Calculated properties

amorphous 2:1:2 indium-gallium-zinc oxide, Ga atom (bonded to 5 O; 3.87 Å from the defect) at an O vacancy holding one H (charge +1; as H on metal; the missing O was bonded to 2 In and 1 Zn; nearest metals In at 2.1 Å, Zn at 2.5 Å, Zn at 2.6 Å, In at 2.7 Å and Zn at 3.2 Å) by LAK on r2SCAN geometries (remark: such values missed their lab check; a learned potential made the glass) → ⁷¹Ga quadrupolar coupling constant C_Q -18.6 MHz
a-InGaO (In:Ga = 1:5), Ga atom (bonded to 5 O at 1.80 to 2.08 Å), defect-free quenched configuration #5 by r2SCAN with semicore states (remark: such values missed their lab check; a learned potential made the glass) → ⁷¹Ga quadrupolar coupling constant C_Q -31.3 MHz
amorphous 1:3:6 indium-gallium-zinc oxide, Ga atom (bonded to 4 O; 2.86 Å from the defect) at interstitial H (charge -1; as H on metal; nearest metals Zn at 1.7 Å, Zn at 1.7 Å, Ga at 2.9 Å, Zn at 3.1 Å and Ga at 3.4 Å) by LAK on r2SCAN geometries (remark: such values missed their lab check; a learned potential made the glass; usually not the lowest form at this charge) → ⁷¹Ga quadrupolar coupling constant C_Q -26.6 MHz
a-InGaO (In:Ga = 1:2), Ga atom (bonded to 5 O at 1.86 to 2.06 Å), defect-free quenched configuration #6 by LAK on r2SCAN geometries (remark: such values missed their lab check; a learned potential made the glass) → ⁷¹Ga quadrupolar coupling constant C_Q -7.2 MHz
amorphous Ga-Zn oxide (Ga:Zn = 5:1), Ga atom (bonded to 5 O; to 4 O without the defect; 3.43 Å from the defect) at interstitial H (charge -1; as a hydroxyl; nearest metals Ga at 2.4 Å, Ga at 2.5 Å, Ga at 2.8 Å, Ga at 3.0 Å and Ga at 3.2 Å) by r²SCAN (remark: such values missed their lab check; a learned potential made the glass; metals trap two of the electrons; includes a lasting rearrangement of the glass) → ⁷¹Ga quadrupolar coupling constant C_Q 25.6 MHz, EFG asymmetry parameter η 0.30
a-InGaO (In:Ga = 1:1), Ga atom (bonded to 4 O; 2.71 Å from the defect) at an O vacancy holding one H (charge +1; as H on metal; the missing O was bonded to 3 In and 1 Ga; nearest metals In at 2.5 Å, In at 2.5 Å, In at 2.7 Å, Ga at 2.7 Å and In at 3.0 Å) by LAK on r2SCAN geometries (remark: such values missed their lab check; a learned potential made the glass; includes a lasting rearrangement of the glass) → ⁷¹Ga quadrupolar coupling constant C_Q 12.4 MHz
amorphous In-Ga-Zn oxide (In:Ga:Zn = 3:2:1), Ga atom (bonded to 5 O; 2.38 Å from the defect) at interstitial H (charge -1; as a hydroxyl; nearest metals Ga at 2.4 Å, Ga at 2.5 Å, In at 2.6 Å, In at 2.9 Å and Ga at 3.3 Å) by r²SCAN (remark: such values missed their lab check; a learned potential made the glass; metals trap two of the electrons, and in HSE06 such forms are almost never as stable as charge +1; the sign means little, as η is near 1) → ⁷¹Ga quadrupolar coupling constant C_Q -22.3 MHz, EFG asymmetry parameter η 0.90
amorphous 1:2:1 indium-gallium-zinc oxide, Ga atom (neighbours O at 1.84, 1.85 and 1.86 Å; H at 1.62 Å; nearest metal Zn at 3.00 Å; 1.62 Å from the defect) at an O vacancy holding two H (charge +2; as one H on metal and a hydroxyl; the missing O was bonded to 2 Ga and 1 Zn; nearest metals Ga at 1.7 Å, Zn at 2.1 Å, Ga at 2.9 Å, Ga at 3.1 Å and Zn at 3.3 Å) by HSE06 on r2SCAN geometries (remark: such values missed their lab check; a learned potential made the glass; includes a lasting rearrangement of the glass) → ⁷¹Ga quadrupolar coupling constant C_Q 12.3 MHz, EFG asymmetry parameter η 0.85
amorphous 2:3:1 indium-gallium-zinc oxide, Ga atom (with a share of the trapped electrons; neighbours O at 1.90, 1.94 and 1.96 Å; nearest metal In at 2.65 Å; 4.07 Å from the defect) at interstitial H (charge -1; as a hydroxyl; nearest metals Ga at 2.3 Å, Ga at 2.4 Å, In at 2.7 Å, In at 2.8 Å and In at 3.0 Å) by r²SCAN (remark: such values missed their lab check; a learned potential made the glass; metals trap two of the electrons, and in HSE06 such forms are almost never as stable as charge +1; includes a lasting rearrangement of the glass) → ⁷¹Ga quadrupolar coupling constant C_Q -31.8 MHz, EFG asymmetry parameter η 0.60
a-GaZnO (Ga:Zn = 1:1), Ga atom (bonded to 5 O; to 4 O without the defect; 3.82 Å from the defect) at interstitial H (charge -1; as a hydroxyl; nearest metals Zn at 2.6 Å, Ga at 2.6 Å, Zn at 2.7 Å, Zn at 2.8 Å and Ga at 2.9 Å) by r²SCAN (remark: such values missed their lab check; a learned potential made the glass; metals trap two of the electrons) → ⁷¹Ga quadrupolar coupling constant C_Q 16.4 MHz, EFG asymmetry parameter η 0.67
a-GaZnO (Ga:Zn = 1:2), Ga atom (bonded to 4 O; 2.90 Å from the defect) at an O vacancy holding two H (charge +2; as one H on metal and a hydroxyl; the missing O was bonded to 2 Ga and 1 Zn; nearest metals Ga at 1.9 Å, Ga at 1.9 Å, Ga at 2.9 Å, Zn at 3.0 Å and Zn at 3.3 Å) by HSE06 on r2SCAN geometries (remark: such values missed their lab check; a learned potential made the glass) → ⁷¹Ga quadrupolar coupling constant C_Q -5.9 MHz
amorphous In-Ga oxide (In:Ga = 2:1), Ga atom (bonded to 5 O; 3.95 Å from the defect) at interstitial H (charge -1; as H on metal; nearest metals In at 1.8 Å, In at 2.0 Å, In at 3.0 Å, In at 3.4 Å and Ga at 3.5 Å) by HSE06 on r2SCAN geometries (remark: such values missed their lab check; a learned potential made the glass; usually not the lowest form at this charge; includes a lasting rearrangement of the glass) → ⁷¹Ga quadrupolar coupling constant C_Q -7.9 MHz
amorphous InGaZnO<sub>4</sub> cooled from the melt at 3 K/ps, Ga atom (with a share of the trapped electrons; neighbours O at 1.83, 1.84 and 1.93 Å; nearest metal Ga at 2.35 Å; 1.66 Å from the defect) at an O vacancy holding one H (charge -1; as H on metal; the missing O was bonded to 3 Ga; nearest metals Ga at 1.7 Å, Ga at 2.0 Å, Ga at 2.2 Å, Ga at 3.0 Å and Zn at 3.3 Å) by r²SCAN (remark: such values missed their lab check; a learned potential made the glass; metals trap two of the electrons, and in HSE06 such forms are almost never as stable as charge +1) → ⁷¹Ga quadrupolar coupling constant C_Q 18.5 MHz, EFG asymmetry parameter η 0.70
a-GaZnO (Ga:Zn = 2:1), Ga atom (bonded to 4 O; 2.41 Å from the defect) at interstitial H (charge +1; as a hydroxyl; nearest metals Ga at 2.2 Å, Ga at 2.4 Å, Ga at 2.6 Å, Ga at 3.1 Å and Zn at 3.3 Å) by LAK on r2SCAN geometries (remark: such values missed their lab check; a learned potential made the glass) → ⁷¹Ga quadrupolar coupling constant C_Q -14.7 MHz
amorphous 1:1:2 indium-gallium-zinc oxide, Ga atom (bonded to 4 O; 3.52 Å from the defect) at an O vacancy holding one H (charge +1; as H on metal; the missing O was bonded to 1 Ga and 2 Zn; nearest metals Ga at 1.9 Å, Zn at 1.9 Å, Zn at 2.5 Å, Ga at 3.3 Å and Zn at 3.4 Å) by HSE06 on r2SCAN geometries (remark: such values missed their lab check; a learned potential made the glass) → ⁷¹Ga quadrupolar coupling constant C_Q -21.7 MHz
Ga<sub>2</sub>O<sub>3</sub> with an amorphous structure, Ga atom (bonded to 5 O; to 4 O without the defect; 3.44 Å from the defect) at interstitial H (charge -1; as H on metal; nearest metals Ga at 1.5 Å, Ga at 2.5 Å, Ga at 2.8 Å, Ga at 3.0 Å and Ga at 3.2 Å) by LAK on r2SCAN geometries (remark: such values missed their lab check; a learned potential made the glass; usually not the lowest form at this charge; includes a lasting rearrangement of the glass) → ⁷¹Ga quadrupolar coupling constant C_Q 17.5 MHz
a-InGaO (In:Ga = 3:1), Ga atom (bonded to 5 O; 3.72 Å from the defect) at interstitial H (charge +1; as a hydroxyl; nearest metals In at 2.7 Å, In at 2.7 Å, In at 2.8 Å, Ga at 3.1 Å and In at 3.5 Å) by LAK on r2SCAN geometries (remark: such values missed their lab check; a learned potential made the glass) → ⁷¹Ga quadrupolar coupling constant C_Q 19.4 MHz
amorphous 3:1:2 indium-gallium-zinc oxide, Ga atom (bonded to 4 O; 2.88 Å from the defect) at an O vacancy with one H 2.8 Å away (charge -1; as H on metal; the missing O was bonded to 2 In, 1 Ga and 1 Zn; the metals nearest to the vacant site are In at 1.5 Å, In at 2.1 Å, Zn at 2.2 Å, Ga at 2.2 Å and Ga at 3.4 Å) by LAK on r2SCAN geometries (remark: such values missed their lab check; a learned potential made the glass; metals trap two of the electrons, and in HSE06 such forms are almost never as stable as charge +1) → ⁷¹Ga quadrupolar coupling constant C_Q 33.7 MHz
amorphous 1:4:1 indium-gallium-zinc oxide, Ga atom (bonded to 5 O at 1.85 to 1.97 Å), defect-free quenched configuration #4 by r2SCAN with semicore states (remark: such values missed their lab check; a learned potential made the glass) → ⁷¹Ga quadrupolar coupling constant C_Q 14.2 MHz
amorphous Ga-Zn oxide (Ga:Zn = 1:5), Ga atom (bonded to 4 O; 3.58 Å from the defect) at an O vacancy holding one H (charge -1; as H on metal; the missing O was bonded to 4 Zn; nearest metals Zn at 1.6 Å, Zn at 1.7 Å, Zn at 1.7 Å, Zn at 2.2 Å and Zn at 3.5 Å) by r²SCAN (remark: such values missed their lab check; a learned potential made the glass; metals trap two of the electrons, and in HSE06 such forms are almost never as stable as charge +1) → ⁷¹Ga quadrupolar coupling constant C_Q 11.1 MHz, EFG asymmetry parameter η 0.43
amorphous In-Ga-Zn oxide (In:Ga:Zn = 10:1:1), Ga atom (with a share of the trapped electrons; neighbours O at 1.84, 1.88 and 1.94 Å; nearest metal In at 2.90 Å; 1.72 Å from the defect) at an O vacancy (charge 0; the missing O was bonded to 3 In and 1 Ga; nearest metals Ga at 1.7 Å, In at 1.9 Å, In at 2.4 Å, In at 2.9 Å and In at 3.5 Å) by r²SCAN (remark: such values missed their lab check; a learned potential made the glass) → ⁷¹Ga quadrupolar coupling constant C_Q 12.3 MHz, EFG asymmetry parameter η 0.43
amorphous In-Ga-Zn oxide (In:Ga:Zn = 1:3:2), Ga atom (bonded to 5 O; 3.58 Å from the defect) at an O vacancy holding one H (charge -1; as H on metal; the missing O was bonded to 2 Ga and 2 Zn; nearest metals Ga at 1.8 Å, Zn at 2.2 Å, Ga at 2.4 Å, Zn at 3.3 Å and Ga at 3.6 Å) by r²SCAN (remark: such values missed their lab check; a learned potential made the glass; metals trap two of the electrons, and in HSE06 such forms are almost never as stable as charge +1) → ⁷¹Ga quadrupolar coupling constant C_Q -13.5 MHz, EFG asymmetry parameter η 0.18
amorphous In-Ga-Zn oxide (In:Ga:Zn = 5:1:6), Ga atom (bonded to 4 O; 2.55 Å from the defect) at interstitial H (charge +1; as a hydroxyl; nearest metals Zn at 2.4 Å, Ga at 2.5 Å, In at 2.7 Å, In at 2.7 Å and In at 3.0 Å) by HSE06 on r2SCAN geometries (remark: such values missed their lab check; a learned potential made the glass; includes a lasting rearrangement of the glass) → ⁷¹Ga quadrupolar coupling constant C_Q 15.3 MHz